Calculated properties

polar Pca2_1 ZrO2(001) slab between the (110) faces of two molybdenum electrodes shorted together, 8 cation planes thick, bcc Mo strained to fit the film, abrupt single-domain model, polarization counted from cubic fluorite, with 1/2 O removed and 1/2 F added for each outermost cation at its top interface, polarized toward the top interface by PBEsol on r²SCAN+rVV10 geometries (remark: not checked against measurements; includes any change in the interface's reconstruction) => energy change from the stoichiometric interface (relative to O2 and F2 at 0 K, uncorrected) 0.24 eV per O replaced
polar Pca2_1 HfO2(111) slab between the (0001) faces of two ruthenium electrodes shorted together, 6 cation planes thick, hcp Ru strained to fit the film, abrupt single-domain model, polarization counted from cubic fluorite, with 1/2 O removed and 1/2 F added for each outermost cation at its top interface, polarized toward the top interface by r²SCAN+rVV10 (remark: not checked against measurements; includes any change in the interface's reconstruction) => energy change from the stoichiometric interface (relative to O2 and F2 at 0 K, uncorrected) -0.18 eV per O replaced
TiN/o-HfO2/TiN stack in short circuit ((001)-oriented Pca2_1 film, Ti-terminated (111) electrodes), 8 cation planes thick, rock-salt TiN strained to fit the film, abrupt single-domain model, polarization counted from cubic fluorite, with 1/2 O removed and 1/2 N added for each outermost cation at its top interface, polarized away from the top interface by PBEsol on r²SCAN+rVV10 geometries (remark: not checked against measurements; includes any change in the interface's reconstruction) => energy change from the stoichiometric interface (relative to O2 and N2 at 0 K, uncorrected) 1.80 eV per O replaced